compound  space group  theory  remark  result
AlIn3P4  P-43m  PBEsol  without LO-TO splitting  highest zone-center phonon 393 cm-1
Mg₃CdZn₄O₈  Pm  PBE  -  formation energy -1.8 eV/atom